Simulation summary

rev-vdW-DF2 gives scission of Al(C₂H₅)Cl₂* into AlCl₂* and C₂H₅* on Al-terminated ZrAl₃ (110) in the D0₂₃ (ZrAl3-type) structure (remark: this method missed its lab check; no saddle was found on the path) a barrier along the proposed path, relative to the adsorbed reactant of 0.34 eV and an E_a,app along the proposed path (gas-phase reactant as reference) of -1.67 eV.
DD-PBE0 on HSE06 geometries predicts that gallium on the arsenic site paired with gallium on the arsenic site in zinc blende GaAs (charge +1, spin 1/2, about Cs symmetry, nucleus: Ga with 3 As at 2.44 to 2.46 Å and 1 Ga at 2.56 Å, 2.56 Å from the atom with the most spin, mean of 2 alike) (remark: the ground state is unsure) has a net spin within the atom's Voronoi cell of 0.123 electrons.
ωB97X-D3(BJ) predicts that Zr(NH₂)₂F₂ + NH₃ → Zr(NH₂)₃F + HF (gas-phase protonolysis) has a r(Zr–F) of the reacting bond in the first reactant of 1.92 Å, a Mayer's bond order for the reacting zirconium-fluorine bond in the first-listed reactant of 0.88, an atomic charge of Zr in the first reactant from Hirshfeld population analysis of 0.90 e, a separation between the H and N atoms of the second reactant's reacting bond of 1.01 Å and a Mayer bond order (MBO) of the reactive H–N bond in the second reactant of 1.00.
optB88-vdW on rev-vdW-DF2 geometries predicts that an ordered monolayer of the carboxylic acid C3H6O2 (R-COOH → RCOO* + ½ H2, R = ethyl) on clean RuAl(110) surface (3.99 molecules/nm², 1 per cell) (remark: this kind of calculation missed its lab check; r2SCAN+rVV10's magnetism here may be an artefact; such changes were mostly too negative; noisy by about 0.05 eV) has a work function change upon coating of -1.14 eV.
rev-vdW-DF2 gives the band of the Hf-O stretch of OH bonded to Hf (mixed with the Hf-O stretch of O bonded to Hf and Ti; Hf-O stretch of OH bonded to Hf and Ti; one mode per cell) at the reacting site after the step Hf-O-H* + TiCl4 → Hf-O-TiCl3* + HCl (earlier: HfCl4 binds at O-H and loses Cl as HCl, then H2O replaces the grafted group's Cl with OH, releasing HCl (three times)) on α-cristobalite SiO2(101) with 4.9 single silanols per nm² (1.6 nm² cell) (remark: such values missed their lab check in r2SCAN+rVV10; the product may have lower forms; less sure, as it couples to atoms that were held) a wave number (harmonic) of 617 cm-1.
PBEsol ΔSCF on r2SCAN+rVV10 geometries gives a surface Zr atom (bonded to 6 O, and to N of the adsorbate; 1.2 Å below the adsorbate-free surface's top heavy atom) beside the adsorbed product of the step O-H* + SiH(NMe2)3 → O-SiH(NMe2)2* + HNMe2 on hydroxylated m-ZrO₂(-111) slab with 4.5 bridge-bonded OH per nm² of surface (coverage 0.75 × 10¹⁴ cm⁻²) (remark: its lab check passed, but had no case like this; the product may have lower forms; less sure for a transition metal in a compound) a binding energy offset of the zirconium 3d5/2 photoemission peak from the substrate's own peak of 0.23 eV.
r²SCAN gives an O atom (bonded to 3 Ga and 1 Zn; 3.89 Å from the defect) at interstitial H (charge -1; as H on metal; nearest metals Ga at 1.5 Å, Ga at 2.7 Å, Ga at 2.8 Å, Ga at 3.2 Å and Zn at 3.4 Å) in amorphous Ga-Zn oxide (Ga:Zn = 5:1) (remark: such values missed their lab check; a learned potential made the glass; usually not the lowest form at this charge; the sign means little, as η is near 1) a C_Q (e²qQ/h) of ¹⁷O of -2.41 MHz and a η_Q of 0.99.
GGA-PBEsol predicts that an isolated 1.84 nm thick (110) slab of Co (space group Fm-3m) (15-layer slab at 300 K, current in the [1-10] direction, from site projections within atomic spheres) (remark: a lower magnetic state may have been missed) has a layer-resolved ballistic conductance fraction (layer 13 from the top) of 7.1 %, a layer-resolved ballistic conductance fraction (layer 14 from the top) of 5.9 % and a layer-resolved ballistic conductance fraction (layer 15 from the top) of 6.5 %.